Q: What does r²SCAN+rVV10 give for the ligand transfer F* + TiCl4 → Cl* + TiFCl3, which hands Cl to a top Al atom (originally bonded to 2 O and 2 F) on fluorinated (0001)-oriented alpha-phase Al2O3, fluorine areal density 10.2×10¹⁴ cm⁻² (lateral cell area of 1.37 nm²) (remark: the starting site has a lower form)?
A: The d(Cl–Al) of the new bond in the product is 2.06 Å.